Calculated properties

Task: estimate the r²SCAN result for orthorhombic Nb-W-Sn compound Nb12WSn3 in Pmmm, no. 47.
Answer: calculated Eg^SOC 0.00 eV

Task: estimate the HSE06 result for orthorhombic Rb3AuBr6 (rubidium gold bromide) in Immm, no. 71.
Answer: calculated direct gap Eg^dir 1.64 eV, calculated Eg^SOC 1.53 eV and calculated minimum direct band gap with spin-orbit coupling 1.60 eV

Q: What does r2SCAN+rVV10 give for orthorhombic Cs2ZrAg2Po4 in C222, no. 21?
A: The main component Vzz of the EFG tensor at Cs is -3.25 ×10²¹ V/m², the ηQ(Cs) is 0.33, the unsigned quadrupole coupling constant (QCC) of Cs is 0.270 MHz, the highest pure quadrupole resonance frequency of cesium is 0.057 MHz, the main component Vzz of the EFG tensor at Zr is -0.39 ×10²¹ V/m² and the ηQ(Zr) is 0.18.

Task: estimate the r2SCAN+rVV10 result for hexagonal CePuH2Cl4 in P-6m2, no. 187.
Answer: mean atomic volume 21.4 Å^3/atom

Q: What does r2SCAN+SOC give for cubic Nb-Co-Rh-Cu compound NbCoRhCu in F-43m, no. 216?
A: The MAE density is -0.62 MJ/m³ and the MCA energy is -0.21 meV per magnetic atom.

Q: What does r²SCAN give for tetragonal Fe2CoRhN (iron cobalt rhodium nitride) in P4/mmm, no. 123?
A: The nearest-neighbour bond length d(Co–N) is 1.85 Å, the nearest-neighbour bond length d(Fe–N) is 1.94 Å and the nearest-neighbour bond length d(Fe–Rh) is 2.68 Å.

Task: estimate the r2SCAN+rVV10 result for the 99Ru Mössbauer parameters of orthorhombic ordered RuI2.5Cl0.5 in Amm2, no. 38.
Answer: Ru isomer shift δ (vs. Ru metal) -0.69 mm/s, quadrupolar coupling constant at the Ru nucleus 1.11 mm/s, main component Vzz of the EFG tensor at Ru 14.3 ×10²¹ V/m² and ηQ(Ru) 0.11

Q: What does r2SCAN+rVV10 give for monoclinic C4H10Cl4O2W in Cc, no. 9?
A: The Bader volume averaged over W sites is 12.7 Å³, the Bader volume averaged over H sites is 6.2 Å³, the Bader volume averaged over C sites is 8.4 Å³, the Bader volume averaged over O sites is 10.7 Å³ and the Bader volume averaged over Cl sites is 31.8 Å³.

Task: estimate the r2SCAN+rVV10 result for orthorhombic YO(NO3) in Pcca, no. 54.
Answer: calculated VBM–CBM gap 3.30 eV

Task: estimate the r²SCAN result for tetragonal CaRu2P2 (calcium ruthenium phosphide) in I4/mmm, no. 139.
Answer: Ru 4d orbital occupancy per atom 7.5, occupied Ru 4d band center relative to the Fermi level -3.13 eV, P 3p orbital occupancy per atom 3.5 and occupied P 3p band center relative to the Fermi level -5.07 eV

Task: estimate the r²SCAN result for tetragonal MgIr2Si2 (magnesium iridium silicide) in P4/nmm, no. 129.
Answer: Ir 5d orbital occupancy per atom 8.2, occupied Ir 5d band center relative to the Fermi level -3.78 eV, Si 3p orbital occupancy per atom 2.9 and occupied Si 3p band center relative to the Fermi level -4.88 eV

Task: estimate the r2SCAN shifted to the HSE06 gap result for monoclinic K2Ti2O3Se2 in C2/m, no. 12.
Answer: n(0) 2.22, optical dielectric constant 4.91, index of refraction at 589 nm 2.40, long-wavelength birefringence 0.499, optical anisotropy Δn (589 nm) 0.719 and direct optical absorption onset E_onset at 1 μm⁻¹ 2.54 eV

Q: What does r²SCAN give for monoclinic La2Y3S4 (lanthanum yttrium sulfide) in C2/m, no. 12?
A: The Bader volume averaged over La sites is 27.7 Å³, the Bader volume averaged over Y sites is 19.3 Å³ and the Bader volume averaged over S sites is 27.2 Å³.

Task: estimate the r²SCAN result for rhombohedral Mn4Co8Ga3Ge (manganese cobalt gallium germanide) in R-3m, no. 166.
Answer: mean net atomic charge of Mn from Bader analysis 0.55 e, mean net atomic charge of Co from Bader analysis -0.35 e, mean net atomic charge of Ga from Bader analysis 0.21 e and mean net atomic charge of Ge from Bader analysis -0.06 e

Task: estimate the r²SCAN result for orthorhombic Ti-Pt-Zn compound TiPt2Zn in Pmmn, no. 59.
Answer: Fermi-level density of states 0.35 per eV per atom

Q: What does r²SCAN give for tetragonal CoPd5P (cobalt palladium phosphide) in P4/mmm, no. 123?
A: The bulk resistivity times mean free path along the axis where the product is largest is 16.9 ×10⁻¹⁶ Ω m² and the current spin polarization is 31 %.